First-principles data

Mg3Ga11 [Immm] was studied in r2SCAN, where its colour CIELAB (L*) equals 92, its colour CIELAB (a*) equals 0.00, its colour CIELAB (b*) equals 0.00 and its colour CIELAB (C*) equals 0.00.
Within r2SCAN, BaSrSn4 [P2/m] is found to have a colour CIELAB (L*) of 76, a colour CIELAB (a*) of -1, a colour CIELAB (b*) of -2 and a colour CIELAB (C*) of 2.
Ba2AgAu4Zn3 [P-4m2] was studied in r2SCAN, where its colour CIELAB (L*) equals 84, its colour CIELAB (a*) equals 0.00, its colour CIELAB (b*) equals -3 and its colour CIELAB (C*) equals 3.
Ca6Pd5 [Immm] was studied in r2SCAN, where its colour CIELAB (L*) equals 84, its colour CIELAB (a*) equals -1, its colour CIELAB (b*) equals 15 and its colour CIELAB (C*) equals 15.
Ta2Nb4Si5 [Ibam] was studied in r2SCAN, where its colour CIELAB (L*) equals 75, its colour CIELAB (a*) equals 1, its colour CIELAB (b*) equals -1 and its colour CIELAB (C*) equals 1.
SrLa3Al8 [P3m1] was studied in r2SCAN, where its colour CIELAB (L*) equals 83, its colour CIELAB (a*) equals -1, its colour CIELAB (b*) equals 0.00 and its colour CIELAB (C*) equals 1.
Hf2Zr3Zn3 [Immm] was studied in r2SCAN, where its colour CIELAB (L*) equals 79, its colour CIELAB (a*) equals 0.00, its colour CIELAB (b*) equals 1 and its colour CIELAB (C*) equals 1.
Sr2PtAg3Sn4 [P-4m2] was studied in r2SCAN, where its colour CIELAB (L*) equals 76, its colour CIELAB (a*) equals 11, its colour CIELAB (b*) equals 8 and its colour CIELAB (C*) equals 14.
Mg4Pd15Zn [P4/mmm] was studied in r2SCAN, where its colour CIELAB (L*) equals 81, its colour CIELAB (a*) equals 0.00, its colour CIELAB (b*) equals -2 and its colour CIELAB (C*) equals 2.
YPd5As2 [Immm] was studied in r2SCAN, where its colour CIELAB (L*) equals 75, its colour CIELAB (a*) equals 3, its colour CIELAB (b*) equals 6 and its colour CIELAB (C*) equals 7.
WIr2Pt [Ama2] was studied in r2SCAN, where its colour CIELAB (L*) equals 81, its colour CIELAB (a*) equals -1, its colour CIELAB (b*) equals -2 and its colour CIELAB (C*) equals 2.
Within r2SCAN, ScMgAl4 [F-43m] is found to have a colour CIELAB (L*) of 82, a colour CIELAB (a*) of 5, a colour CIELAB (b*) of 1 and a colour CIELAB (C*) of 5.
Within r2SCAN, YbPdIn4 [Cmcm] is found to have a colour CIELAB (L*) of 86, a colour CIELAB (a*) of 0.00, a colour CIELAB (b*) of 1 and a colour CIELAB (C*) of 1.
Sc4IrGa3 [Pmm2] was studied in r2SCAN, where its colour CIELAB (L*) equals 75, its colour CIELAB (a*) equals 4, its colour CIELAB (b*) equals 7 and its colour CIELAB (C*) equals 9.
Sc4RhPd2Au [R-3m] was studied in r2SCAN, where its colour CIELAB (L*) equals 74, its colour CIELAB (a*) equals -3, its colour CIELAB (b*) equals 29 and its colour CIELAB (C*) equals 29.
TaNb14Au [P4/mmm] was studied in r2SCAN, where its colour CIELAB (L*) equals 84, its colour CIELAB (a*) equals 0.00, its colour CIELAB (b*) equals 9 and its colour CIELAB (C*) equals 9.
LaAgSi2 [P21/m] was studied in r2SCAN, where its colour CIELAB (L*) equals 77, its colour CIELAB (a*) equals 2, its colour CIELAB (b*) equals 3 and its colour CIELAB (C*) equals 4.
Within r2SCAN, Ca2Ni4ZnSn3 [P-4m2] is found to have a colour CIELAB (L*) of 79, a colour CIELAB (a*) of -1, a colour CIELAB (b*) of 8 and a colour CIELAB (C*) of 8.
tin [Fm-3m] was studied in r2SCAN, where its colour CIELAB (L*) equals 94, its colour CIELAB (a*) equals -4, its colour CIELAB (b*) equals 1 and its colour CIELAB (C*) equals 4.
K3Ag [Fm-3m] was studied in r2SCAN, where its colour CIELAB (L*) equals 83, its colour CIELAB (a*) equals 11, its colour CIELAB (b*) equals 12 and its colour CIELAB (C*) equals 16.
Ti3Rh [Pm-3n] was studied in r2SCAN, where its colour CIELAB (L*) equals 84, its colour CIELAB (a*) equals -2, its colour CIELAB (b*) equals 13 and its colour CIELAB (C*) equals 14.
Within r2SCAN, Sr2PdSn3 [Cm] is found to have a colour CIELAB (L*) of 78, a colour CIELAB (a*) of -1, a colour CIELAB (b*) of 1 and a colour CIELAB (C*) of 1.
Within r2SCAN, Ir2Ga [P2/m] is found to have a colour CIELAB (L*) of 81, a colour CIELAB (a*) of 1, a colour CIELAB (b*) of 4 and a colour CIELAB (C*) of 4.
ScRuCu2 [P4/mmm] was studied in r2SCAN, where its colour CIELAB (L*) equals 82, its colour CIELAB (a*) equals -1, its colour CIELAB (b*) equals 2 and its colour CIELAB (C*) equals 2.
Within r2SCAN, CaScZn17 [R3m] is found to have a colour CIELAB (L*) of 83, a colour CIELAB (a*) of -1, a colour CIELAB (b*) of -6 and a colour CIELAB (C*) of 6.
Within r2SCAN, AgCu2SbS4 [I-42m] is found to have a colour CIELAB (L*) of 58, a colour CIELAB (a*) of 4, a colour CIELAB (b*) of -5 and a colour CIELAB (C*) of 6.
PtPSe4 [C2/m] was studied in r2SCAN+rVV10, where its colour CIELAB (L*) equals 70, its colour CIELAB (a*) equals 2, its colour CIELAB (b*) equals -6 and its colour CIELAB (C*) equals 6.
La4SbPTe2 [P2/m] was studied in r2SCAN+rVV10, where its colour CIELAB (L*) equals 60, its colour CIELAB (a*) equals -2, its colour CIELAB (b*) equals -3 and its colour CIELAB (C*) equals 4.
Within r2SCAN, Ca8LaPd6 [R-3] is found to have a colour CIELAB (L*) of 77, a colour CIELAB (a*) of 1, a colour CIELAB (b*) of 13 and a colour CIELAB (C*) of 13.
Sr4CuGa3 [Pmm2] was studied in r2SCAN, where its colour CIELAB (L*) equals 74, its colour CIELAB (a*) equals 5, its colour CIELAB (b*) equals 1 and its colour CIELAB (C*) equals 5.
CaPt2Au3 [P6/mmm] was studied in r2SCAN, where its colour CIELAB (L*) equals 78, its colour CIELAB (a*) equals -1, its colour CIELAB (b*) equals 3 and its colour CIELAB (C*) equals 4.
Within r2SCAN, ZrMo5 [C2/m] is found to have a colour CIELAB (L*) of 82, a colour CIELAB (a*) of -1, a colour CIELAB (b*) of 2 and a colour CIELAB (C*) of 2.